Simulation summary

Within DFT (r2SCAN), a neutral Ni-on-Au antisite in Mg2NiAu4 in I4/mmm (28-atom cell) is found to have a density of states within about 0.4 eV of the Fermi level of 0.342 states/eV per atom.
MoPt₆Pd in P4/mmm was studied in WC, where its density of states within about 0.4 eV of the Fermi level equals 0.988 states/eV per atom.
Within optB86b-vdW, a neutral Pd vacancy defect (site 4 of 4) in Cr₂Pd₉Sb in P4/mmm (supercell size: 24 atoms) is found to have a density of states within about 0.4 eV of the Fermi level of 0.998 states/eV per atom, a spin polarisation near the Fermi level of 48.15 %, a net spin moment of the cell of 12.43 μB and a largest spin moment on one atom of 3.158 μB.
A neutral Ni vacancy in RuNiCu in P3m1 (27-atom cell) was studied in r2SCAN+rVV10, where its density of states within about 0.4 eV of the Fermi level equals 1.137 states/eV per atom.
Within r2SCAN+D3(BJ), a neutral Rh vacancy defect (next to 1 Pd and 11 Rh) in Rh₈Pd in I4/mmm (supercell size: 27 atoms) is found to have a density of states within about 0.4 eV of the Fermi level of 1.400 states/eV per atom.
A neutral Pt vacancy (site 1 of 3) in Ba2Pt4Ga3Sn in P-4m2 (30-atom cell) was studied in DFT-PBEsol, where its density of states within about 0.4 eV of the Fermi level equals 0.502 states/eV per atom.
Within HISS, Sr₂Rh₃PtGa₄ in P-4m2 is found to have a density of states within about 0.4 eV of the Fermi level of 0.299 states/eV per atom.
BaSr₂Ag₁₂ in Fmmm was studied in DFT-PBEsol, where its density of states within about 0.4 eV of the Fermi level equals 0.349 states/eV per atom and its energy of mixing from SrAg4 and BaAg4 in the I4/mmm structure equals 3.427 meV/atom.
Neutral Mo on the Ru site in Nb₂MoRu in P4/mmm (supercell size: 32 atoms) was studied in DFT-PBEsol, where its density of states within about 0.4 eV of the Fermi level equals 0.533 states/eV per atom.
Within DFT (LDA), Ta2NbWIr in Fmm2 is found to have a density of states within about 0.4 eV of the Fermi level of 0.645 states/eV per atom.
Within vdW-DF2, a neutral Sc vacancy in Y5ScAl4 in P4/mmm (40-atom cell) is found to have a density of states within about 0.4 eV of the Fermi level of 0.785 states/eV per atom.
Nb3CoBi in P21/m was studied in r2SCAN+rVV10, where its density of states within about 0.4 eV of the Fermi level equals 0.693 states/eV per atom.
Within DFT-PBEsol, P substituting for N in LaNiN in P42/mmc (1 in 8) is found to have a density of states within about 0.4 eV of the Fermi level of 0.574 states/eV per atom.
Within hybrid DFT (HSE06), NiAs-type PtSn is found to have a density of states within about 0.4 eV of the Fermi level of 0.279 states/eV per atom.
La₂Pd₃TiSn₄ in C222 was studied in hybrid DFT (HSE06), where its density of states within about 0.4 eV of the Fermi level equals 0.376 states/eV per atom.
Se on the Sb site (next to 3 Al, 1 In and 2 Sb) in In₂AlSb₃ in P1 (1-in-18 replacement) was studied in WC, where its density of states within about 0.4 eV of the Fermi level equals 0.385 states/eV per atom.
Within DFT-PBEsol, Ge on the Ga site in Zr₆CuGa₂ in P31m (1-in-12 replacement) is found to have a density of states within about 0.4 eV of the Fermi level of 1.124 states/eV per atom.
SrMg2PtGe in I4mm was studied in r2SCAN-L, where its density of states within about 0.4 eV of the Fermi level equals 0.435 states/eV per atom.
Within DFT-PBEsol, a neutral Al vacancy defect in AlSnS₂ in R-3m (supercell size: 28 atoms) is found to have a density of states within about 0.4 eV of the Fermi level of 0.107 states/eV per atom.
Li substituting for Ag (site 7 of 8) in AuAg8In3 in P3m1 (1 in 32) was studied in hybrid DFT (HSE06) (remark: doubtful), where its density of states within about 0.4 eV of the Fermi level equals 0.208 states/eV per atom.
Co substituting for Cr (12-fold site) in Cr in Pm-3n (1 in 32) was studied in hybrid DFT (HSE06), where its density of states within about 0.4 eV of the Fermi level equals 0.471 states/eV per atom.
Within N12, Pd₈CuIn₂ in C2/m is found to have a density of states within about 0.4 eV of the Fermi level of 0.601 states/eV per atom.
Within r2SCAN+D3(BJ)-ATM, a neutral N interstitial in Pd15CuIn4 in P4/mmm (40-atom cell) is found to have a density of states within about 0.4 eV of the Fermi level of 0.697 states/eV per atom.
B on the C site (next to 4 Ge) in SnGe₅C₂ in Cm (1-in-8 replacement) was studied in DFT-PBEsol (remark: doubtful: it relaxed to a cell whose proportions differ from the given one's by over 8%), where its density of states within about 0.4 eV of the Fermi level equals 0.081 states/eV per atom.
Within HSE12, Hf₂Mn₃Fe in R-3m (remark: doubtful: the average over energy may be far from the value at the Fermi level itself, and can even change the other way) is found to have a density of states within about 0.4 eV of the Fermi level of 0.302 states/eV per atom.
Within DFT (r2SCAN), Hf2Mo2C3 in P-1 is found to have a density of states within about 0.4 eV of the Fermi level of 0.391 states/eV per atom.
Co₅Pt₂Pd in I4/mmm was studied in DFT-PBEsol, where its density of states within about 0.4 eV of the Fermi level equals 1.159 states/eV per atom, its spin polarisation near the Fermi level equals -59.81 % and its largest spin moment on one atom equals 1.844 μB.
A neutral Nb vacancy defect (site 3 of 5) in TaNb₇AsP₇ in P2 (supercell size: 32 atoms) was studied in DFT-PBEsol, where its density of states within about 0.4 eV of the Fermi level equals 0.430 states/eV per atom.
ZrTiSn₂S₈ in P2/m was studied in DFT (r2SCAN) (remark: doubtful: the average over energy may be far from the value at the Fermi level itself, and can even change the other way), where its density of states within about 0.4 eV of the Fermi level equals 0.119 states/eV per atom.
Y on the Ca site in CaTi₂O₄ in Cmcm (1-in-6 replacement) was studied in DFT (r2SCAN), where its density of states within about 0.4 eV of the Fermi level equals 0.433 states/eV per atom.
Within DFT (r2SCAN), Mn16SiGe in C2/m is found to have a density of states within about 0.4 eV of the Fermi level of 1.124 states/eV per atom and an energy of mixing from Mn8Si and Mn8Ge in the I4/mmm structure of 1.265 meV/atom.
Y on the La site (12-fold site) in La₂Zn₂Al₃ in Cmcm (Y doping level: 25%) was studied in mBEEF, where its density of states within about 0.4 eV of the Fermi level equals 0.492 states/eV per atom.